Compound	Symmetry	Method	Volume per atom [A^3/atom]
CaRuO5	#14	r2SCAN	14.4
ZrSi2S6	#14	r²SCAN+rVV10	23.0